| formula | space group | theory | result |
|---|---|---|---|
| CrMoO4F | P4/nmm | r2SCAN+U | chromium 3d occupation number per atom 3.9; band center ε_3d − E_VBM of occupied Cr states -2.47 eV; molybdenum 4d occupation number per atom 3.4; band center ε_4d − E_VBM of occupied Mo states -4.72 eV; oxygen 2p occupation number per atom 4.8; band center ε_2p − E_VBM of occupied O states -3.15 eV |
| Rb2AlTe3O12 | R-3m | r²SCAN | tellurium 5p occupation number per atom 1.3; mean energy of the filled tellurium 5p states measured from the Fermi level -5.82 eV; oxygen 2p occupation number per atom 5.0; mean energy of the filled oxygen 2p states measured from the Fermi level -2.51 eV |
| Na2ZnBr4 | Pnma | r2SCAN+rVV10 | zinc 3d occupation number per atom 10; band center ε_3d − E_VBM of occupied Zn states -5.16 eV; bromine 4p occupation number per atom 5.7; band center ε_4p − E_VBM of occupied Br states -1.07 eV |
| C32H24N6O2 | P-1 | r2SCAN+rVV10 | carbon 2p occupation number per atom 2.8; band center ε_2p − E_VBM of occupied C states -4.83 eV; hydrogen 1s occupation number per atom 0.7; band center ε_1s − E_VBM of occupied H states -5.68 eV; oxygen 2p occupation number per atom 4.4; band center ε_2p − E_VBM of occupied O states -4.75 eV |
| TiPt9In2 | P4/mmm | r²SCAN | titanium 3d occupation number per atom 2.7; mean energy of the filled titanium 3d states measured from the Fermi level -3.01 eV; platinum 5d occupation number per atom 9.0; mean energy of the filled platinum 5d states measured from the Fermi level -3.37 eV; indium 5s occupation number per atom 1.2; mean energy of the filled indium 5s states measured from the Fermi level -6.34 eV |
| RbBiF6 | R-3 | r²SCAN | fluorine 2p occupation number per atom 5.6; band center ε_2p − E_VBM of occupied F states -0.91 eV |
| C7H6NNaO3S2 | P212121 | r2SCAN+rVV10 | hydrogen 1s occupation number per atom 0.6; band center ε_1s − E_VBM of occupied H states -6.20 eV; sulfur 3p occupation number per atom 3.0; band center ε_3p − E_VBM of occupied S states -2.64 eV |
| C17H13N3O | P-1 | r2SCAN+rVV10 | carbon 2p occupation number per atom 2.7; band center ε_2p − E_VBM of occupied C states -5.13 eV; hydrogen 1s occupation number per atom 0.7; band center ε_1s − E_VBM of occupied H states -5.77 eV; oxygen 2p occupation number per atom 4.6; band center ε_2p − E_VBM of occupied O states -3.58 eV |